Simulation summary

Task: estimate the r²SCAN+rVV10 result for the (0001) surface of 2H-tungsten diselenide (Se-terminated, with W beneath, from the bulk band edges).
Answer: IP 5.03 eV
Experimentally, the (0001) surface of WSe2 (P63/mmc) has an ionisation energy of 5.3 eV ((0001) face, photoemission).

Q: What does DFT (r2SCAN) give for CuGeAsS in R3m?
A: The nearest-neighbour Ge–S distance is 2.22 Å, the nearest-neighbour Cu–S distance is 2.29 Å and the nearest-neighbour Cu–As distance is 2.39 Å.